{"formula": "SiO2-covered Si(001) (model #3)", "case": "added F atom (bonded to 1 Si at 1.59 Å; 1.8 Å into the amorphous SiO2 from the interface) at a regular Si-Si bond with added F (charge 0; spin moment 1 μB; 0.5 Å into the Si from the interface) in a stack", "xc": "HSE06 hybrid DFT", "remark": "one small model of the interface; the passivant doesn't stay bonded at the defect; the named bond stays whole, and another breaks", "q_IAO(F) in the ground state [e]": -0.54}